We ran DFT-r2SCAN on C1 F1 K1 O3 Zn1 [P-6m2] and found that its volumetric mass density is 3.495 g/cm³, its mean nearest-neighbour distance is 1.682 Å, its lattice constant a is 4.976 Å, its unit-cell parameter c is 4.066 Å and its average distance from the Zn site to its 2 nearest neighbors is 2.033 Å. When H1 O3 Ta1 [R-3c] (P = 4 GPa) is calculated with r²SCAN+rVV10+SOC, the volume per atom is 8.7 Å^3/atom. When Ta2O4Se [C2/m] (at 6 GPa) is calculated with DFT-PBE, the computed band gap is 0.00 eV. When C2 Hf1 W1 [R-3m] is calculated with rSCAN, the DOS within ~0.2 eV of E$_{F}$ is 0.266 states/eV per atom and the mean Fermi velocity ⟨v$_{F}$⟩ is 6.344 10⁵ m/s. We ran PET-MAD-S 1.6+D3(BJ) (machine-learned potential) on In1 N3 Sc2 [P-3m1] and found that its volume per atom is 11.6 Å^3/atom. We ran DFT-PBEsol on ZrP [Fm-3m] (at 7.5 GPa) (remark: without LO-TO splitting) and found that its highest optical phonon frequency at Γ is 363 cm⁻¹. When MoSi2-type OsAl$_{2}$ ((001) in-plane biaxial strain of +1.6%, no out-of-plane cell relaxation) is calculated with DFT-PBE, the strain-induced change in total energy is 9.633 meV/atom and the mean in-plane stress σ$_{∥}$ (positive = tensile) is 6.640 GPa. When ordered HgSe$_{0.5}$Te$_{0.5}$ [R3m] is calculated with DFT-r2SCAN, the volume per atom is 32.5 Å^3/atom. When cubic lanthanum ferrite (P = 2 GPa) is calculated with DFT-PBE, the lattice constant a is 3.851 Å, the volumetric mass density is 7.057 g/cm³, the mean nearest-neighbour distance is 2.085 Å and the average distance from the Fe site to its 6 nearest neighbors is 1.926 Å. In the lab, LaFeO3 (perovskite, Pnma) at ambient pressure shows a density of 6.631 g/cm³ (from unit-cell volume). We ran DFT-r2SCAN on cubic Laves phase Be$_{2}$Ta (P = 9 GPa) and found that its volume per atom is 10.9 Å^3/atom. When a 2D slab of Pt1 S4 Zr1 (+2% in-plane uniaxial strain perpendicular to the shortest lattice vector, other dimensions fixed) is calculated with DFT-PBEsol, the ionization potential (IP) is 6.04 eV. We ran DFT-HSE06 on Ag2 O6 Ti1 W1 [R3] and found that its computed smallest direct gap is 3.048 eV. We ran r²SCAN+D3(BJ) on As2 Ga3 P1 [P3m1] and found that its volume per atom is 21.8 Å^3/atom. When sodium lanthanum tungstate (NaLaW$_{2}$O$_{8}$) [I-4] is calculated with PET-MAD-S 1.6 (machine-learned potential), the volume per atom is 13.8 Å^3/atom. When Al2 Au1 [I4/mcm] ((110) in-plane biaxial strain of +2.25%, no out-of-plane cell relaxation) is calculated with EAM (force field), the strain-induced change in total energy is 10.75 meV/atom and the mean in-plane stress σ$_{∥}$ (positive = tensile) is 3.947 GPa. When In3P2As [Cc] (-1% uniaxial strain along [001]) is calculated with PBE0@PBE, the computed smallest direct gap is 1.589 eV.